## Si(100)-(2×1), with one NH2 and one H on each dimer, and every NH2 on the same side of the row, recoil ejection of SiH from the surface, SiH group with 3 Si–Si bonds to the solid and its Si at 2.28 Å below the outermost atom, launched as a whole along the outward normal, 1.18 nm² surface cell, T = 0 K
r2SCAN results
remark: Bader's method divides the host's own bonds unreliably
initial Bader charge of the Si recoil atom: 0.56 e
avg. Bader charge (bonded Si neighbors, pre-kick): 0.31 e